First-principles data

Cs3Tm3NpS8 [No. 166] by r2SCAN+rVV10 -> valence-band hole effective mass within the ab plane 6.1 m₀, c-axis hole mass mh,c 40 m₀
Li2Sn5 [No. 127], Sn-119 Mossbauer data by r²SCAN -> site-averaged isomer shift δIS (CaSnO3 or SnO2 reference) 2.40 mm/s
C17H15N5O2 [No. 1] by r2SCAN+rVV10 -> avg. Bader vol. (C) 9.8 Å^3, avg. Bader vol. (H) 5.8 Å^3, avg. Bader vol. (O) 13.8 Å^3, avg. Bader vol. (N) 14.0 Å^3
AcSbOS2 [No. 129] by r2SCAN+rVV10 -> valence-band hole effective mass within the ab plane 0.088 m₀, c-axis hole mass mh,c 8.9 m₀
C18H18O2 [No. 2] by r2SCAN+rVV10 -> avg. Bader vol. (C) 9.8 Å^3, avg. Bader vol. (H) 6.3 Å^3, avg. Bader vol. (O) 18.2 Å^3
Li4Sc3US8 [No. 166] by r²SCAN -> plasma frequency 0.85 eV, root-mean-square Fermi velocity 2.40 ×10⁵ m/s, λ × ρ0 171 ×10⁻¹⁶ Ω m², smallest principal plasma frequency 0.62 eV, maximum plasma frequency 0.94 eV, ρ × λ (best axis) 141 ×10⁻¹⁶ Ω m²
Pd9Au2Bi [P4/mmm] by r²SCAN -> incompressibility 165 GPa
BeAlF5 [No. 15] by r²SCAN -> electron effective mass along the b axis 0.61 m₀, conduction-band effective mass normal to that direction 0.60 m₀
C3H3Cu3I3N3 [No. 62] by HSE -> calculated Eg 2.0 eV
Mn2Pd5Sn [No. 55] by r2SCAN+SOC -> MCA constant 0.16 MJ/m³, magnetic anisotropy energy (MAE) 0.064 meV per magnetic atom
ZrFe4Rh [F-43m] by r²SCAN -> formation energy per atom -0.2 eV per atom
V3RhC [No. 12] by r²SCAN -> DOS at EF 0.83 per eV per atom
Ba2ScVO6 [No. 225] by HSE -> calculated Eg 2.7 eV
LaNiPtZn [R3m] by r²SCAN -> avg. Bader vol. (La) 22.3 Å^3, avg. Bader vol. (Ni) 16.5 Å^3, avg. Bader vol. (Pt) 24.4 Å^3, avg. Bader vol. (Zn) 14.9 Å^3
C19H16BrOP [P21] by r2SCAN+rVV10 -> effective hole mass parallel to b 7.0 m₀, hole mass mh at 5 degrees from [10−1] 22 m₀
PtIn10S10 [No. 55] by r2SCAN+rVV10 -> volume 24 Å^3/atom
Sr3Pd2Zn3 [No. 63] by r²SCAN -> DOS at EF 0.50 per eV per atom
CuInGa2 [No. 63] by r²SCAN -> avg. Bader vol. (Cu) 14.8 Å^3, avg. Bader vol. (In) 20.4 Å^3, avg. Bader vol. (Ga) 17.5 Å^3
Ba9Bi3N2 [P-3m1] by r2SCAN+rVV10 -> logarithmic volume derivative of the magnetic moment -0.31, bulk modulus under hydrostatic loading 28.7 GPa
LaAuSnS [No. 166] by r2SCAN+rVV10 -> sulfur electric field gradient (Vzz) -0.34 ×10²¹ V/m², S quadrupolar asymmetry parameter ηQ 0.00, abs(CQ) for S 0.575 MHz, highest pure quadrupole resonance frequency of sulfur 0.288 MHz
Hf4RuCu [No. 123] by r²SCAN -> Re(ε) at 633 nm 0.73, imaginary dielectric function ε2(633 nm) 20
PbMg2Cl6 [No. 162] by r2SCAN+rVV10 -> ab-plane effective electron mass 1.6 m₀, electron effective mass along [001] 0.73 m₀
Li2PuPd2P2 [R-3m] by r²SCAN -> formation energy per atom -1.0 eV per atom
Ca4InSb [No. 123] by r²SCAN -> volume 36 Å^3/atom